{"compound": "single Ti adatom on Pt(111) with both in-plane lattice constants reduced by 3%", "method": "r²SCAN+rVV10", "remark": "the program warned about an electronic state", "nearest-neighbour distance to Pt at the saddle point for the most facile hop [Å]": 2.28, "height above the topmost atom of the clean surface at the saddle point of the lowest-barrier hop [Å]": 1.75, "QTAIM (Bader) charge at the saddle point of the lowest-barrier hop [e]": 1.47, "size of the adatom's Hirshfeld spin moment at the activated state of the easiest hop [Bohr magnetons]": 0.00}